DFT results

formula; case; functional; lower frequency of the two C modes orthogonal to the reaction coordinate in a rigid host [cm^-1]; C vib. freq. (fixed host, higher of 2 modes ⊥ to path) [cm^-1]
TS geometry for migration of atomic carbon into the Al3Ti(110) surface terminated by Al; 1.4 C atoms/nm², between its most stable site on the surface and that up to 2.15 Å deep; rev-vdW-DF2; 493; 606